Simulation summary

| Formula | Space group | System | Functional | Surface energy [J/m2] |
|---|---|---|---|---|
| InGaAlAs3 | Imm2 | (010) surface, 6.2 Å film | DFT-PBEsol | 0.7 |